Computed values

## rhombohedral perovskite LAO, point defect W_Al
DD-RSH-CAM results
distance from the W atom to its nearest neighbour, O (charge 0): 2.04 Å
displacement of the W atom from the lattice site (charge 0): 0.00 Å
distance from the W atom to its nearest neighbour, O (charge -1): 2.08 Å
displacement of the W atom from the lattice site (charge -1): 0.00 Å
distance from the W atom to its nearest neighbour, O (charge -2): 2.08 Å
displacement of the W atom from the lattice site (charge -2): 0.12 Å